Task: estimate the rev-vdW-DF2 result for HBr* → Br* + H* on Al-terminated Al3Ti(110) (remark: not checked against measurements).
Answer: ΔEr (each adsorbed species calculated separately) -1.41 eV

Task: estimate the r2SCAN+rVV10 result for the reaction Si-H* + HfCp2Cl2 → Si-Cl* + HfH(C5H5)2Cl (HfCp2Cl2 = dichlorobis(cyclopentadienyl)hafnium) on H-terminated Si(100)-(2×1), one H per surface dimer atom (lateral cell area: 1.18 nm²).
Answer: Si–Cl bond length of the newly formed bond in the product 2.08 angstrom

Q: What does ωB97M-V//ωB97X-D3(BJ) give for the gas-phase dissociation GaMe2(SMe)⁺ → GaMe(SMe) + CH3⁺ (remark: not checked against measurements)?
A: The dissociation energy at 0 K is 4.57 eV.

Task: estimate the B2GP-PLYP-D3(BJ)//ωB97X-D3(BJ) result for gaseous TaCl(NMe2)⁻ (triplet, anion of: chloro(dimethylamido)tantalum) (remark: the singlet is spin-contaminated, so the true gap is probably about twice this; a ground state's spin is unsure).
Answer: singlet–triplet electronic energy gap (ES − ET) 0.20 eV

Q: What does HSE06 on r2SCAN geometries give for an In atom (neighbours O at 2.07, 2.11, 2.12 and 2.35 Å; nearest metal Ga at 3.20 Å; 2.1 Å from the defect) at an O vacancy (charge +1; the missing O was bonded to 2 In and 1 Ga; nearest metals Ga at 1.9 Å, In at 2.1 Å, In at 2.7 Å, Ga at 3.5 Å and Ga at 3.5 Å) in a-InGaO (In:Ga = 1:2) (remark: a learned potential made the glass; this form is never the stable one in HSE06)?
A: The s contribution to the local spin moment in the PAW sphere is 0.056 electrons, the p component of the local spin magnetization in the PAW sphere is 0.056 electrons and the d-orbital spin population in the atom's PAW sphere is 0.007 electrons.

Q: What does rev-vdW-DF2 give for CH3C(CH3)N* → CH3C(CH2)N* + H* on Al/Ni-terminated NiAl(110) (remark: not checked against measurements)?
A: The ΔEr (each adsorbed species calculated separately) is 0.33 eV.

Q: What does rev-vdW-DF2//r2SCAN+rVV10 give for the reaction MoF6 → MoF5* + F* at a full inhibitor layer of (dimethylamino)trimethylsilane (bound by SiMe3(NMe2) + H* → SiC3H9* + C2H7N; 2.8 per nm²), less one molecule per cell, on amorphous SiO2 with 4.1 OH per nm² (1.45 nm² cell) (remark: not checked against measurements; one patch of a glass that a learned potential made; the slab has a lower form)?
A: The reaction energy from the separated reactants to the adsorbed products is -0.48 eV.

Q: What does r2SCAN+rVV10 on rescaled rev-vdW-DF2 geometries give for a single Pt_Al defect 5.8 Å beneath the Al-terminated RuAl(100) surface (remark: the same calculation in rev-vdW-DF2 missed its lab check on pure metals)?
A: The reaction energy ΔE for host + Pt(s) → Pt-substituted host + Al(s) is 2.00 eV.

Task: estimate the CCSD(T)//ωB97X-D3(BJ) result for dissociative electron attachment to gas-phase AsF2Br yielding AsFBr⁻ + F (remark: not checked against measurements; a ground state's spin is unsure).
Answer: thermochemical threshold Eth(0 K) 3.14 eV

Task: estimate the PBEsol on r2SCAN geometries result for germanium on an aluminum site at an I2-type (0001) stacking fault in hexagonal AlN (aluminum nitride) (P63mc) (defect charge of +1) (remark: not checked against measurements).
Answer: dopant segregation energy at the site closest to the fault plane, taken from the side of the polar fault with the lower dopant energy, negative values meaning segregation is favored 0.234 eV and dopant segregation energy at the most favorable site near the fault, taken from the side of the polar fault with the lower dopant energy, negative values meaning segregation is favored 0.010 eV

Q: What does RPBE//rev-vdW-DF2 give for the reaction MoOCl4* → MoOCl3* + Cl* on Mo/Si-terminated tetragonal MoSi2(110) (remark: it probably has a faster way to split)?
A: The barrier height from the adsorbed reactant to the transition state is 0.29 eV and the saddle-point energy with respect to the gaseous reactant is -2.75 eV.

Task: estimate the r2SCAN-D4/SMD//B3LYP-D4 with 12 explicit outer waters result for the aqueous equilibrium [NbO(OH)4(H2O)]⁻ + C6H8O7 ⇌ [Nb(C6H5O7)(OH)3]⁻ + 3 H2O (ligand, in any protonation state: citrate) (remark: not checked against measurements, and ωB97M-V/SMD's mean absolute error on binding constants is 1.8 log units).
Answer: log10 equilibrium constant (25 °C) 11.0

Q: What does a collision-limit estimate on ωB97M(2)//PBE0-D3(BJ) give for the gas-phase reaction Hf(NH2)2(NMe2)2 → Hf(NH2)2(NMe2) + NMe2 (remark: not checked against measurements)?
A: The log10 of the upper-bound first-order rate constant (s⁻¹) in the high-pressure limit at 200 °C is -24.0, the log10 of the upper-bound first-order rate constant (s⁻¹) in the high-pressure limit at 300 °C is -16.4 and the log10 of the upper-bound first-order rate constant (s⁻¹) in the high-pressure limit at 400 °C is -11.2.

Task: estimate the B2GP-PLYP-D3(BJ)//ωB97X-D3(BJ) result for the gas-phase EI fragmentation pathway Bi(SiH3)2 + e⁻ → [Bi(SiH3)]⁺ + SiH3 + 2e⁻ (remark: not checked against measurements).
Answer: thermochemical threshold Eth(0 K) 9.53 eV

Q: What does TASK give for an N vacancy with added F near the interface of pseudomorphic Al0.25Ga0.75N on GaN(0001) (1.6 Å into the GaN from interface 1, the Ga face, (0001), of GaN against Al0.25Ga0.75N) (remark: one site in one model; shallow levels aren't counted)?
A: The stable charge state at the VBM of GaN is 2 e and the stable charge q at the GaN conduction-band edge Fermi level position is 0.00 e.

Task: estimate the transition-state theory on optB88-vdW//r2SCAN+rVV10 result for the reaction [C4H9O3P]H* + Ru(EtCp)2 → [C4H9O3P]Ru(EtCp)* + EtCpH (Ru(EtCp)2 = bis(ethylcyclopentadienyl)ruthenium) at a full inhibitor layer of butylphosphonic acid (bound by BuPO3H2 → PC4H10O3* + ½ H2; 5.4 per nm²) on bare (111) face of copper (1.48 nm² supercell, gas pressure 10 Pa) (remark: not checked against measurements; from a constrained structure, not a true saddle; the final products' energy is unknown; with estimated vibrations).
Answer: log10(net TOF / s⁻¹) at 150 °C, without competing reactions -69.9, log10(net TOF / s⁻¹) at 250 °C, without competing reactions -56.6 and log10(net TOF / s⁻¹) at 350 °C, without competing reactions -47.6

Task: estimate the RPBE ΔSCF on r2SCAN+rVV10 geometries result for a surface Ru atom (bonded to 9 Ru, and to Br of the adsorbate; level with the adsorbate-free surface's top heavy atom; one of 3 alike) beside reacted HBr (split into Br (on Ru) and H (on Ru)) on adsorbate-free Ru (0001) facet (surface coverage 0.99 nm⁻²) (remark: other products may be lower).
Answer: Ru 3d5/2 XPS peak position on a Fermi-referenced binding-energy scale calibrated with one measured line 279.68 eV and Ru 3d5/2 core-level shift with respect to the substrate line -0.31 eV

Task: estimate the HSE06 on r2SCAN geometries result for a Zn atom (neighbours O at 1.93, 1.95, 2.03 and 2.05 Å; nearest metal Zn at 2.55 Å; 1.83 Å from the defect) at an O vacancy (charge +2; the missing O was bonded to 2 In and 2 Zn; nearest metals Zn at 1.8 Å, Zn at 2.4 Å, In at 2.6 Å, Zn at 2.6 Å and In at 2.7 Å) in a-InZnO (In:Zn = 1:3) (remark: such values missed their lab check; a learned potential made the glass).
Answer: ⁶⁷Zn quadrupolar coupling constant C_Q 18.1 MHz and ηQ 0.47

Task: estimate the TASK on r2SCAN+rVV10 geometries result for a wurtzite-phase AlN(0001) film with top and bottom TiN(110) electrodes shorted together (8 cation layers, mismatch taken up by straining the rock-salt TiN, abrupt interfaces, no domain walls) (remark: the same calculation in r2SCAN+rVV10 missed its lab check; the electrode is strained by up to 6.0%; includes any change in the interface's bonding).
Answer: electron barrier with polarization pointing away from the electrode minus that with it pointing toward the electrode 1.56 eV

Task: estimate the TASK on r2SCAN geometries result for heavily zirconium-doped β-Ga2O3 (C2/m) with dopants occupying 8.33% of the gallium sites (3.2×10²¹ atoms/cm³) (neutral dopant in a periodic supercell, site coordinated by 6 O, undoped r2SCAN lattice parameters, without SOC) (remark: the same calculation in HSE06 missed its lab check; the band is ill-defined, so it's taken as rigid; the Fermi level is uncertain; dopant states pin the Fermi level, so the carrier count is an estimate).
Answer: EF − EV 5.902 eV and energy upshift ΔE of the fundamental absorption edge 1.858 eV

Q: What does r2SCAN meta-GGA give for orthorhombic LiCaGe2 (Pnma) (structure optimized with r2SCAN, axes chosen so that c > a > b)?
A: The vF (Fermi-surface average) is 4.62 ×10⁵ m/s.

Q: What does r2SCAN+rVV10 give for one NH3 molecule in hydrogenated amorphous silicon carbonitride (SiCN:H) with 21% H (modelled as Si46N32C26H28) (at one cell's lowest site, centred 1.89 Å from the nearest atom of the undisturbed glass, closest contact H to H 1.30 Å, at rest) (remark: the glass is a bond-switching model; bonds of the glass change; for the intact gas, which may also react with the glass)?
A: The harmonic wavenumber ν̃ of the highest-frequency guest mode in a rigid glass matrix is 3420 cm^-1, the 2nd highest harmonic vibrational wavenumber of the guest in the rigid glass is 2980 cm^-1, the harmonic vibrational frequency of the guest's 3rd highest mode with the glass atoms frozen is 2610 cm^-1, the harmonic wavenumber ν̃ of the 4th highest guest mode in a rigid glass matrix is 1610 cm^-1, the harmonic wavenumber ν̃ of the 5th highest guest mode in a rigid glass matrix is 1580 cm^-1 and the harmonic wavenumber ν̃ of the 6th highest guest mode in a rigid glass matrix is 1440 cm^-1.

Task: estimate the LAK on r2SCAN geometries result for an O atom (bonded to 3 Ga at 1.89 to 1.94 Å) in amorphous InGaZnO4 generated with a cooling rate of 270 K/ps (sample 1, generated by quenching, no defect introduced) (remark: such values missed their lab check; a learned potential made the glass).
Answer: ¹⁷O QCC (C_Q) 4.47 MHz

Q: What does r2SCAN+rVV10 give for a shorted capacitor of polar (Pca21) Hf0.5Zr0.5O2 (001) between LaO-ended LaNiO3(001) electrodes (8 cation planes thick, ordered alloy, cubic perovskite LaNiO3 strained to fit the film, abrupt single-domain model, polarization counted from cubic fluorite) (remark: not checked against measurements; the electrode is strained by up to 6.2%; an electrode reconstructed)?
A: The normalized out-of-plane polarization P/P_bulk in the middle of the film is 96 %.